Calculated properties

| Crystal | Space group | Method | Result |
|---|---|---|---|
| Sr4La3Ge13 | Cmcm | r2SCAN meta-GGA | calculated density 5.64 g/cc; formation energy with respect to competing phases 41 meV atom⁻¹; cohesive energy of the solid 4.11 eV per atom; electronic DOS g(EF) 0.37 per eV per atom |
| Ir9HgSn8Bi2 | R-3m | r2SCAN meta-GGA | calculated density 13.05 g/cc; cohesive energy of the solid 4.94 eV per atom; electronic DOS g(EF) 0.394 per eV per atom |